Compound, Symmetry, Case, Method, Remark, Ionization potential [eV], experimental value
(010) orthorhombic Ga3P2Sb surface, No. 44, t_film = 12.2 Å, RPBE, -, 4.40, -
(010) orthorhombic Ta2O5 surface, No. 65, t_film = 19.5 Å, DFT (PBE), -, 5.55, -
(11-20) rhombohedral GaP surface, No. 166, t_film = 3.9 Å, PBE0@PBE, -, 5.78, GaP (F-43m): ionisation energy 6.01 eV
rhombohedral BiSbSTe2, No. 160, "two-dimensional crystal, 2-layer", LDA+SOC, doubtful, 5.07, -
(110) chalcopyrite AgGaS2 surface, No. 122, t_film = 12.0 Å, PBE+D3(BJ), -, 5.95, -
(0001) β-Ge3N4 surface, No. 176, t_film = 6.2 Å, DFT (PBEsol), -, 6.03, -
(110) orthorhombic Cs2PtH3F3 surface, No. 42, t_film = 9.3 Å, DFT (PBEsol), -, 5.49, -
(11-20) rhombohedral Ga3Al2P2As3 surface, No. 160, t_film = 8.0 Å, PBE+D3(BJ), -, 5.24, -
Ba3Cd2Sb4, C2/m, "(010) surface, 9.9 Å film", HSE03, -, 3.49, -
monoclinic ordered Bi2S1.5Se1.5, No. 6, "two-dimensional crystal, 2-layer", rVV10, doubtful, 5.45, -
(001) orthorhombic InCl surface, No. 63, t_film = 9.0 Å, DFT (PBE), -, 5.24, -
(110) tetragonal ordered PbS0.8Te0.2 surface, No. 87, t_film = 20.1 Å, DFT (PBEsol), -, 4.28, -
(001) tetragonal Li2PtF6 surface, No. 136, t_film = 18.3 Å, DFT (PBEsol), -, 6.93, -
rhombohedral InTe, No. 160, "two-dimensional crystal, number of layers: 1", PBE+D3(BJ), -, 5.47, -
TiSn3S7Se, -, two-dimensional crystal, revPBE, -, 6.41, -
(11-20) rhombohedral Cd2Hg2ZnTe5 surface, No. 160, t_film = 4.6 Å, DFT (PBE), -, 5.27, -